Simulation summary

DFT-r2SCAN predicts that Sc3Pd4Ga in P4/mmm has a reflectance trough wavelength of 460 nm and a R_min at the reflectivity dip of 31 %.

DFT-r2SCAN gives Sn₂InPt₂PdY₃ in Amm2 a reflectance trough wavelength of 480 nm and a R_min at the reflectivity dip of 44 %.

DFT-r2SCAN gives Sr2Mg4Ge3Si in P-4m2 a reflectance trough wavelength of 700 nm and a R_min at the reflectivity dip of 30 %.

DFT-r2SCAN predicts that AlMnCr₂ in Immm has a reflectance trough wavelength of 650 nm and a R_min at the reflectivity dip of 47 %.

DFT-r2SCAN predicts that MoCrNi2 in I4/mmm has a reflectance trough wavelength of 450 nm and a R_min at the reflectivity dip of 61 %.

DFT-r2SCAN gives Ir₂MoNb in P4/mmm a reflectance trough wavelength of 740 nm and a R_min at the reflectivity dip of 54 %.

DFT-r2SCAN gives La6Ru2Pd in C2/m a reflectance trough wavelength of 690 nm and a R_min at the reflectivity dip of 48 %.

DFT-r2SCAN gives Pd₆La₂Si in Immm a reflectance trough wavelength of 480 nm and a R_min at the reflectivity dip of 43 %.